Computed values

According to r²SCAN, YSc₃O₆ (No. 206) has an incompressibility of 175 GPa.

At the r²SCAN level, SrAgAsS₃ (No. 198) shows an incompressibility of 30 GPa.